DFT results

formula & symmetry & system & experiment & functional & remark & CBM effective mass [m0] \\
\hline
ScGaAlN$_3$ & P3m1, no. 156 & same cell size and shape as ScInAlN$_3$ & - & PW91 & - & 0.46 \\
GaBPSb & P3m1, no. 156 & +3% equibiaxial strain in (0001) & - & DFT (PBEsol) & - & 0.28 \\
ScGaN2 & R-3m & - & - & DFT (PBE) & - & 0.50 \\
3C-SiC & - & sheared by +3.6% between the [001] and [110] axes & unstrained SiC (3C, F-43m): electron mass 0.32 m_e (conductivity) & DFT (PBE) & doubtful & 0.29 \\
cubic BaF$_2$ & - & 10 GPa & - & DFT (PBE) & - & 0.47 \\
NaInO$_2$ & R-3m, no. 166 & - & - & DFT (PBEsol) & - & 0.27 \\
GeSiC$_2$ & R3m, no. 160 & +2.4% equibiaxial strain in (0001) & - & GFN1-xTB (tight binding) & - & 0.36 \\
ScCuS$_2$ & P3m1, no. 156 & - & - & DFT (PBEsol) & - & 0.67 \\
dolomite CaMgC$_2$O$_6$ & R-3, no. 148 & -2% equibiaxial strain in (0001) & - & DFT (PBEsol) & doubtful & 1.95 \\
YAlN$_2$ & P3m1, no. 156 & - & - & DFT (PBEsol) & - & 0.25 \\
wurtzite ZnO & P63mc & -0.8% biaxial strain in the (0001) plane & unstrained ZnO (P63mc): electron mass 0.26 m_e & DFT (PBEsol) & - & 0.13 \\
LiH & Fm-3m, no. 225 & - & - & DFT (PBE) & - & 0.29 \\
zinc-blende BeS & F-43m & at 3 GPa & - & WC & - & 0.35 \\
rock-salt SrS & - & -1.5% equibiaxial strain in (001) & - & r2SCAN meta-GGA & doubtful & 0.41 \\
Nowotny–Juza LiMgAs & - & 5 GPa & - & MS2 & - & 0.29 \\
sphalerite-type CdTe & - & -1% equibiaxial strain in (110) & unstrained CdTe (F-43m): electron mass 0.11 m_e (density-of-states) & DFT (PBEsol) & - & 0.05 \\
zinc-blende ZnS & F-43m & +2.4% biaxial strain in the (001) plane & unstrained ZnS (zincblende, F-43m): electron mass 0.34 m_e (average mass at zone centre) & DFT (PBEsol) & - & 0.16 \\
rock-salt SrSe & Fm-3m & -0.8% uniaxial strain along [110] & - & DFT (PBEsol) & doubtful & 0.37 \\
HfSiC$_2$ & R3m, no. 160 & - & - & DFT-LDA & doubtful & 0.65 \\
alpha-BeO & - & - & - & DFT (PBEsol) & - & 0.60 \\
NaBiSe$_2$ & R-3m, no. 166 & - & - & vdW-DF-C09 & - & 0.17 \\
CaAl$_2$C$_2$ & P-3m1, no. 164 & - & - & revPBE & - & 0.39 \\
stishovite (SiO2) & P42/mnm & -3.6% uniaxial strain along [110] & SiO2 (amorphous): electron mass 0.5 m_e (film, tunnelling effective mass, thermally grown thin oxide, Fowler-Nordheim tunnelling) & DFT (PBEsol) & - & 0.45 \\
TiSi3C4 & P3m1 & - & - & DFT (PBEsol) & - & 1.03 \\
calcite-type MgCO$_3$ & - & -0.5% equibiaxial strain in (0001) & - & TPSS & - & 1.19 \\
MgGeN$_2$ & P3m1, no. 156 & - & - & DFT (PBEsol) & doubtful: the gap is so narrow that the bands may be inverted & 0.11 \\
Zn$_4$Te$_3$Se & P-43m, no. 215 & - & - & DFT (PBEsol) & - & 0.09 \\
wurtzite AlN & - & -2.25% equibiaxial strain in (0001) & - & DFT-LDA & - & 0.33 \\
cubic SrF$_2$ & Fm-3m, no. 225 & -0.75% equibiaxial strain in (110) & - & WC & - & 0.51 \\
wurtzite BP & P63mc & - & BP (zincblende, F-43m): electron mass 0.67 m_e (300 K) & GFN1-xTB (tight binding) & - & 0.55 \\
B$_3$N$_2$P & I-4m2, no. 119 & - & - & GFN1-xTB (tight binding) & - & 1.35 \\
ScAlN$_2$ & P4/mmm, no. 123 & uniaxially strained by -1% along [110] & - & DFT (PBEsol) & - & 0.20 \\